## gas-phase reaction between Ga(C2H5)3 and atomic O yielding Ga(C2H4)(C2H5)2 and OH by abstraction
ωB97X-D3(BJ) results
partial atomic charge (Hirshfeld) on Ga in product 1: 0.42 e
distance between the newly bonded O and H atoms in the second product: 0.98 angstrom
O–H Mayer bond order in the second product (new bond): 0.99
Hirshfeld charge on O in the second product: -0.17 e